1. α-cristobalite SiO₂(101) surface with a single-silanol density of 4.9 nm⁻², reaction O-H* + Mn(EtCp)2 → O-Mn(EtCp)* + EtCpH (first ligand exchange), 1.63 nm² surface cell: rev-vdW-DF2//r2SCAN+rVV10 (remark: not checked against measurements) desorption energy of the gas-phase product 0.94 eV
2. otherwise adsorbate-free Si(001)-(2×1), reaction H* + H* → H2(g) (recombinative desorption) at facing atoms of two dimer rows (Si-H and Si-H), 2.36 nm² surface cell: rev-vdW-DF2//r2SCAN+rVV10 (remark: not checked against measurements; a bare dimer is flat rather than buckled in some state; a state with two lone dangling bonds may have a lower, spin-polarized form; includes a rearrangement after desorption; its electronic state is in doubt) desorption energy of the gas-phase product -0.47 eV